Computed values

Formula	Space group	Method	Remark	Result
Pm2GeI2	P-3m1	r2SCAN+rVV10	-	effective hole mass parallel to the ab plane 0.72 mₑ; hole effective mass along c 7.6 mₑ
Ge2Hf3P	#71	DFT-r2SCAN	metallic, and in good metals electrons carry most of the heat	ratio of bulk to shear moduli (K/G) 1.73; vl 4.76 km/s; vt 2.72 km/s; average elastic wave velocity vm 3.03 km/s; Debye temperature 337 K; theoretical minimum κL 0.79 W/m·K
AgBiCr2O8	#164	DFT-r2SCAN	-	3d orbital population per Cr atom (occupied states) 3.9; occupied Cr 3d band center relative to the valence band maximum -4.33 eV; 2p orbital population per O atom (occupied states) 4.7; occupied O 2p band center relative to the valence band maximum -2.92 eV
TiCrB4	Immm	DFT-r2SCAN	-	hyperbolic window width 0.00 eV; mean imaginary part of the interband dielectric function from 800 to 2500 nm 35
CoGa2Na2O6	#12	r2SCAN+U	-	average cobalt spin moment with its induced spin polarisation included 1 μ_B
Al2Y2Zn	#127	DFT-r2SCAN	-	real permittivity ε′ at 633 nm -0.38; imaginary relative permittivity (2nk) at 633 nm 19
In5LaPt2	#71	DFT-r2SCAN	-	N(EF) with SOC 0.33 per eV per atom
LiO5PTe	#2	DFT-r2SCAN	-	volume per atom 12.5 Å^3/atom